Calculated properties

Calculations on a (1 1 0)-oriented TbB6 surface [Pm-3m] (outermost layer half a plane of TbB2, subsurface 2 B) with r²SCAN yield a surface formation energy of 1.70 J/m^2.
Calculations on the (10-11) surface of In5Bi [R32] (ending in In over In and In and, on the other side, ending in In over In and Bi) with r²SCAN yield a mean surface excess energy per unit area of 0.36 J/m^2 and a mean direction-averaged surface stress (tensile positive) of 0.2 N/m.